In2GaP3 [Cm] was studied in MACE-MPA-0 (machine-learned potential), where its formation enthalpy equals -0.3 eV/atom.
monoclinic GeSi3O8 [C2/m] was studied in DFT-LDA (remark: doubtful: it includes the strain energy of another functional's geometry), where its formation enthalpy equals -2.9 eV/atom.
trigonal Pb2ZnS3 [P3m1] was studied in MS2 (remark: doubtful: it includes the strain energy of another functional's geometry), where its formation enthalpy equals -0.4 eV/atom.
Within MACE-MPA-0 (machine-learned potential), rhombohedral ScAlO3 [R32] is found to have a formation enthalpy of -3.3 eV/atom.